We ran optB88-vdW//rev-vdW-DF2 on the bond-breaking step that turns adsorbed CH<sub>3</sub>CH<sub>2</sub>CCHCHCHCH into adsorbed CH<sub>3</sub>CH<sub>2</sub>CCHCCHCH plus hydrogen adatom on Co/Si-terminated CoSi<sub>2</sub>(110) (remark: not checked against measurements) and found that its reaction energy (each species adsorbed separately) is -0.81 eV.
We ran transition-state theory with Eckart tunneling on PBE0-D3(BJ)//ωB97X-D3(BJ) on the homogeneous gas reaction in which TaHF<sub>4</sub> and SiH<sub>4</sub> swap ligands to yield TaH<sub>2</sub>F<sub>3</sub> and SiH<sub>3</sub>F (remark: not checked against measurements) and found that its log10 of the rate constant in cm³ molecule⁻¹ s⁻¹ (100 °C, high-pressure limit) is -24.8, its log10 of the rate constant in cm³ molecule⁻¹ s⁻¹ (200 °C, high-pressure limit) is -22.4, its log10 of the rate constant in cm³ molecule⁻¹ s⁻¹ (300 °C, high-pressure limit) is -20.8 and its log10 of the rate constant in cm³ molecule⁻¹ s⁻¹ (400 °C, high-pressure limit) is -19.6.
We ran DFT-r2SCAN on amorphous TiSi<sub>2</sub>O<sub>6</sub> with one added Ru atom (net charge +3, mean of per-cell minimum-energy sites) (remark: this method missed its lab check; a learned potential made the glass) and found that its distance from Ru to its nearest atom is 1.92 Å.
When the sixth intermediate in the aqueous cleavage of the Si-N bond of Si(OSiH3)(NH2)2-NHSiH3 (a cluster model of silicon oxynitride) by H3PO4 with H3O⁺ (3 further explicit waters, etchant at 1 mol/L, its parts already together, associative path; at this point: adduct) is calculated with ωB97M-V/SMD//B3LYP-D4, the Si-N Wiberg bond order (bond to the leaving group) is 0.46, the intrinsic atomic orbital charge on the central Si is 1.76 e and the intrinsic atomic orbital charge on the leaving N is -0.93 e.
We ran r²SCAN ΔSCF on r²SCAN+rVV10 geometries on an O atom (bonded to C, and to Hf of the surface; accepting an H bond from N) of intact adsorbed CO2 on aminated (001) surface of monoclinic HfO<sub>2</sub> with 3.8 bridging NH<sub>2</sub> and 3.8 bridging OH groups per nm² (coverage = 0.95/nm2) (remark: its lab check passed, but had no case like this; the surface is metastable, as it has a lower form; at best metastable, as a reacted form is lower) and found that its core-level O 1s binding energy (from the vacuum level of the adsorbate-free surface, calibrated to one measured line) is 535.87 eV, its core-level O 1s binding-energy shift (relative to the substrate's own line) is 1.16 eV, its initial-state part of the O 1s shift (relative to the substrate's own line) is 0.08 eV and its final-state (screening) part of the O 1s shift (relative to the substrate's own line) is 1.08 eV.
We ran DFT-r2SCAN on molybdenum at a substitutional site in aluminum (Al) (Fm-3m) (remark: not checked against measurements) and found that its solution energy (against bulk Mo) is -0.89 eV.
We ran DFT-HSE06 on a cobalt dopant on an aluminum site in wurtzite aluminum nitride (P6<sub>3</sub>mc) (μ<sub>tot</sub>(q = 0) = 4 μB, μ<sub>tot</sub>(q = -1) = 3 μB) (remark: such energies were too low in their lab check) and found that its vertical emission energy if radiative (electron capture at charge 0) is 2.83 eV, its vertical photoionization energy (electron release from charge -1) is 4.15 eV, its vertical emission energy if radiative (hole capture at charge -1) is 1.44 eV and its vertical photoionization energy (hole release from charge 0) is 2.76 eV.
We ran RPBE//rev-vdW-DF2 on the splitting of adsorbed H<sub>2</sub> into 2 adsorbed hydrogen atoms on the iridium (211) surface bearing 2.2 acetylacetonate groups per square nanometer (1.82 nm² cell, acac: acetylacetonate) (remark: the saddle is mainly another motion than the bond's breaking; the clean surface's value is doubtful; the clean surface's cell may differ in width) and found that its energy of the transition state less that on the clean surface, both relative to the gas is 0.13 eV.
When carbon at a substitutional site paired with an interstitial chlorine atom in diamond cubic silicon (μ<sub>tot</sub>(q = +1) = 0 μB, μ<sub>tot</sub>(q = 0) = 1 μB) is calculated with DD-r²SCAN + one-dimensional multiphonon theory with HSE06 coupling (remark: other routes probably dominate; such values missed their lab check badly, and real capture can be far faster), the direct multiphonon capture cross-section at 300 K (hole capture at charge 0) is 6.2e-23 cm².
When the reaction Zn-O + H2O → Zn-OH + H-O of one molecule with one Zn-O bond in amorphous phase of ZnSnO<sub>3</sub> (attack at Zn in 5-fold O coordination, breaking a typical 2.06 Å bond to O, which has 2 Sn and 2 Zn nearest neighbors and bond angles of 104°, 109° and 110° with that bond) is calculated with PBE0-D3(BJ) on r²SCAN+rVV10 geometries (remark: barely checked against measurements; a learned potential made the glass; other bonds change too; probably about 0.2 eV too low, to judge by coupled cluster on molecules; the search is unsure in glasses with a metal; the highest of 2 saddles; the H passes by way of another atom; a higher saddle may lie on the way), the activation barrier (from the molecule's lowest state beside the bond) is 0.38 eV.
We ran RPBE//rev-vdW-DF2 on SiHCl<sub>3</sub>(a) → SiHCl<sub>2</sub>(a) + Cl(a) on Si-terminated TaSi<sub>2</sub>(10-12) predosed to a coverage of 7.9 Br atoms/nm² (surface cell area 1.53 nm²) (remark: the surface itself rearranges; the layer has a lower arrangement that the search missed; the layer rearranges into a higher form than its reference, and a lower one may exist; may include a further rebuilding of the surface; only an estimate, as no saddle converged; the reactant is unbound in this method, so this means little) and found that its activation barrier from the adsorbed reactant is 3.58 eV.
We ran DFT-r2SCAN on a Zn atom (bonded to 4 O at 1.96 to 2.00 Å) in amorphous oxide with a metal composition of In:Ga:Zn = 5:1:6 (sample 6, generated by quenching, no defect introduced) (remark: such values missed their lab check; a learned potential made the glass) and found that its quadrupole coupling C_Q of ⁶⁷Zn is 15.9 MHz and its field-gradient asymmetry η is 0.36.
When Si–O bond cleavage in SiF<sub>3</sub>-OSiH<sub>3</sub> (a cluster model of SiO<sub>2</sub>) by H<sub>3</sub>PO<sub>4</sub> in aqueous solution (associative pathway, 2 additional explicit waters, etchant concentration 1 mol/L) is calculated with ωB97M-V/C-PCM//B3LYP-D4 (remark: this method missed its lab check), the Gibbs energy barrier at 25 °C (largest rise from the reactants or any minimum reached first) is 61.3 kJ/mol and the log10 of the Eyring rate per bond in s⁻¹ (25 °C, 1 mol/L of etchant) is 2.1.
When vacant O site in amorphous In–Ga–Zn oxide (In:Ga:Zn = 10:1:1) (177-atom model no. 1) is calculated with HSE06 (relaxed in HSE06) + transition-state theory with r²SCAN prefactors (remark: a learned potential made the glass; not checked against measurements; the highest saddle's energy is only estimated; a lower path may be missing), the activation energy of the defect's diffusivity (charge +2, 100 to 400 °C) is 1.80 eV and the log10 of the diffusivity's Arrhenius prefactor in cm²/s (charge +2, 100 to 400 °C) is 0.0.
We ran PBEsol on r²SCAN+rVV10 geometries on an unsupported (001) nanosheet comprising 6 cationic layers of m-ZrO<sub>2</sub> (P21/c) (2 × 1 lateral supercell, no passivation, Nd_Zr ×2 and V_O ×1 per 54 Å² cell, dopants in the mid-slab layers) (remark: not checked against measurements; the doped film is only metastable; includes a rearrangement of a face) and found that its solution energy (taking up hexagonal Nd2O3 and giving off monoclinic ZrO2) is 0.294 eV per Nd and its magnitude of the change on doping in the vacuum-level step is 0.51 eV.
When the gas-phase dissociative electron attachment e⁻ + TeCl(NEt2) → TeCl⁻ + NEt2 is calculated with CCSD(T)//ωB97X-D3(BJ) (remark: not checked against measurements), the thermochemical threshold energy at 0 K is -0.30 eV.
When a free-standing 1.68 nm thick (100) film of PtSi (Pnma) (24 atomic layers, both faces Si-terminated and cut 0.96 Å above the next Pt layer, 300 K, current along [001]) is calculated with DFT-r2SCAN (remark: not checked against measurements), the ballistic conductance per width is 7.98 G₀/nm, the ballistic conductance per cross-sectional area is 0.367 ×10¹⁵ S/m², the ratio to the bulk's ballistic conductance per area is 0.939 and the ratio to the bulk's conductivity (at the same constant relaxation time) is 0.700.
We ran BEEF-vdW on rescaled rev-vdW-DF2 geometries on S at a subsurface interstitial position under TiN(100) (S in its lowest-energy position at 2.15–4.3 Å depth, 1.4 atoms nm⁻²) (remark: the same calculation in rev-vdW-DF2 missed its lab check on pure metals; a host atom moved far off its site; metastable, as a structure with a displaced host atom lies over 1 eV lower) and found that its absorption energy (S taken from gaseous H2S minus H2, negative if exothermic) is 8.63 eV and its energy relative to S on the surface is 9.29 eV.
When the 180° domain wall on (110) in polar orthorhombic (Pca21) Zr<sub>0.75</sub>Hf<sub>0.25</sub>O<sub>2</sub> (with the tetragonal pattern kept and the polar layers shifted by half a cell, cations ordered with one Hf in each 12-atom cell) is calculated with r²SCAN+rVV10, the mean bond length of Zr (inside a domain) is 2.160 Å, the mean bond length of Hf (inside a domain) is 2.144 Å, the mean bond length of Zr (at the wall) is 2.189 Å, the mean bond length of Hf (at the wall) is 2.219 Å, the mean bond length of Zr (at the moving wall's transition state) is 2.178 Å and the mean bond length of Hf (at the moving wall's transition state) is 2.169 Å.
We ran DFT-r2SCAN on an iron dopant on a gallium site paired with a vacancy on the gallium sublattice in wurtzite gallium nitride (N↑ − N↓ equivalent to 6 μB at q = -2 and 5 μB at q = -3, higher-lying local minimum at q = -3) (remark: the spin is unsure; a lower electronic state was found; such energies were too low in their lab check) and found that its vertical emission energy if radiative (electron capture at charge -2) is 0.13 eV, its vertical photoionization energy (electron release from charge -3) is 0.98 eV, its vertical emission energy if radiative (hole capture at charge -3) is 1.39 eV and its vertical photoionization energy (hole release from charge -2) is 2.23 eV.
We ran optB88-vdW//rev-vdW-DF2 on NH<sub>3</sub>* + O* ⟶ NH<sub>2</sub>* + OH* on the mixed Sc-Si termination of ScSi(010) with axes c < a < b (remark: not checked against measurements) and found that its reaction energy (each species adsorbed separately) is -0.61 eV.
When a boron dopant on a silicon site paired with a carbon dopant on a silicon site in β-silicon nitride (N↑ − N↓ equivalent to 1 μB at q = 0 and 0 μB at q = -1, higher-lying local minimum at q = -1) is calculated with HISS (remark: the pair isn't bound at some charges; such values missed their lab check), the relaxation energy (charge 0, from the geometry of charge -1) is 0.99 eV, the Huang Rhys factor (charge 0, from the geometry of charge -1) is 13, the effective phonon energy (charge 0, along the 0/-1 configuration coordinate) is 70 meV, the relaxation energy (charge -1, from the geometry of charge 0) is 1.04 eV, the Huang Rhys factor (charge -1, from the geometry of charge 0) is 12 and the effective phonon energy (charge -1, along the 0/-1 configuration coordinate) is 77 meV.
When NH<sub>2</sub>O⁻-induced splitting of GeH(SiH<sub>3</sub>)(OH)-SiH<sub>3</sub> (SiGe model cluster) at its Ge–Si bond under aqueous conditions (direct mechanism with no adduct intermediate, 3 additional explicit waters, etchant concentration 1 mol/L) is calculated with ωB97M-V/SMD//B3LYP-D4 (remark: this method missed its lab check; ωB97M-V's barriers for Ge and SiGe are far above those from measured etch rates), the Gibbs energy barrier at 25 °C (largest rise from the reactants or any minimum reached first) is 82.0 kJ/mol, the log10 of the Eyring rate per bond in s⁻¹ (25 °C, 1 mol/L of etchant) is -1.6 and the log10 of the second-order Eyring rate constant per bond in L mol⁻¹ s⁻¹ (25 °C, dilute limit) is -1.6.
When one HCl molecule in amorphous phase of GeS<sub>2</sub> (at rest in the lowest-energy site of one cell, centered 3.56 Å from the nearest atom of the pristine glass, shortest contact H–S 2.33 Å) is calculated with r²SCAN+rVV10 (remark: a learned potential made the glass; for the intact gas, which may also react with the glass), the harmonic wavenumber of the guest with the glass held still (highest mode) is 2570 cm-1, the harmonic wavenumber of the guest with the glass held still (2nd highest mode) is 410 cm-1, the harmonic wavenumber of the guest with the glass held still (3rd highest mode) is 380 cm-1, the harmonic wavenumber of the guest with the glass held still (4th highest mode) is 70 cm-1 and the harmonic wavenumber of the guest with the glass held still (5th highest mode) is 30 cm-1.
We ran DFT-r2SCAN on diffusion of interstitial sulfur in zincite (zinc oxide) (path: the lowest for long-range travel within one plane, charge +2) (remark: a rival form or path lies close; not checked against measurements) and found that its lowest principal value of the saddle's elastic dipole less the ground state's orientation average (positive if it expands the crystal) is -8.1 eV, its middle principal value of the saddle's elastic dipole less the ground state's orientation average (positive if it expands the crystal) is -5.2 eV and its highest principal value of the saddle's elastic dipole less the ground state's orientation average (positive if it expands the crystal) is -2.2 eV.
When an aluminum dopant on a silicon site paired with a scandium dopant on a silicon site in 4H-silicon carbide (P6<sub>3</sub>mc) (4H polytype, charge -1, spin 1/2, on the hexagonal site of Si and the quasi-cubic site of Si, about Cs symmetry, nucleus: Si with 4 C at 1.87 to 1.89 Å, 4.5 Å from the atom with the most spin, mean of 2 alike) is calculated with PBEsol on HSE06 geometries (remark: the isotropic part lacks core polarization), the isotropic ²⁹Si hyperfine coupling a is -5.46 MHz and the axial ²⁹Si hyperfine coupling b (A∥ = a + 2b) is -1.94 MHz.
When rhenium (Re) (P6<sub>3</sub>/mmc) (sheared along [-12-10] on (10-10), cell otherwise free to relax) is calculated with DFT-PBEsol (remark: the same calculation in r2SCAN missed its lab check; in r2SCAN the structure is unstable, or nearly so, even before it's strained; earlier instabilities weren't tested), the ideal shear strength (first peak of the true stress) is 16.4 GPa.
We ran DFT-r2SCAN on an O atom (bonded to 2 Ga and 1 Zn; to 1 In, 2 Ga and 1 Zn without the defect; 3.63 Å from the defect) at an O vacancy (charge +2; the missing O was bonded to 2 Ga and 1 Zn; nearest metals Ga at 1.6 Å, Ga at 2.4 Å, Zn at 2.7 Å, Ga at 3.0 Å and Ga at 3.5 Å) in amorphous oxide with a metal composition of In:Ga:Zn = 1:4:1 (remark: not checked against measurements; a learned potential made the glass; includes a lasting rearrangement of the glass; without the cell's charged background, about 0.2 eV higher per unit of positive charge; with the core hole its sign may differ) and found that its initial-state O 1s binding-energy shift (relative to its element's mean in the defect-free film) is 0.47 eV and its initial-state O 1s binding-energy shift (relative to the same atom without the defect) is 0.39 eV.
We ran r²SCAN ΔSCF on r²SCAN+rVV10 geometries on a surface Al atom (bonded to 3 O, and to Co of the adsorbate; 0.4 Å above the adsorbate-free surface's top heavy atom) beside the adsorbed product of the step CCTBA → CO* + C11H10Co2O5* (CCTBA dissociates at its Co-C bond) on bare α-Al2O3(0001) (coverage 0.73 per nm²) (remark: its lab check passed, but had no case like this; its calibration, in a metal, may not carry over; the product may have lower forms) and found that its core-level Al 2p3/2 binding energy (from the vacuum level of the adsorbate-free surface, calibrated to one measured line) is 78.17 eV.
We ran DFT-HSE06 on scandium atom replacing sulfur in a free-standing 2H-WS<sub>2</sub> monolayer (remark: a lower bound, as the guest's own compounds aren't counted; not checked against measurements) and found that its formation energy when neutral (W-rich, with Sc from hcp Sc) is 0.95 eV and its formation energy when neutral (S-rich, with Sc from hcp Sc) is 2.32 eV.
When the reaction W-O + H2S → W-SH + H-O of one molecule with one W-O bond in amorphous WO3 (at one 1.81 Å bond picked as typical, with the attacked W bonded to 4 O, and the leaving O to 2 W at an angle of 124° to the bond) is calculated with rev-vdW-DF2 on r²SCAN+rVV10 geometries (remark: the same calculation in r2SCAN+rVV10 missed its lab check on reaction energies; a learned potential made the glass; its cells are open ones, with large voids; the search is unsure in glasses with a metal; the attacked bond doesn't fully break), the reaction energy (from the free gas and the empty glass, negative if favourable) is 0.31 eV.
We ran binary-encounter-Bethe (BEB) theory on G0W0 levels//ωB97X-D3(BJ) on gaseous GaMe(SiMe3) (name: methyl(trimethylsilyl)gallium) (remark: not checked against measurements) and found that its electron energy at the peak of the ionization cross section is 66 eV.